| Compound | Space group | System | Theory | Theoretical band gap [eV] | experiment |
|---|---|---|---|---|---|
| WO3 | Pm-3m | +1.5% biaxial strain in the (110) plane | GW (G0W0 from PBE) | 0.84 | WO3 (P21/c): band gap = 2.8 eV (n-type) |
| B4 MgS | - | +0.8% isotropic strain within the (0001) plane | GW (G0W0 from PBE) | 5.00 | - |
| Zr<sub>4</sub>HfN<sub>5</sub> | R-3m, #166 | +3% axial strain in the [0001] direction | r²SCAN | 0.00 | - |
| Ga5Al5C6As2 | P3m1 | +1% biaxial strain in the (0001) plane, other dimensions held | PBEsol | 0.00 | - |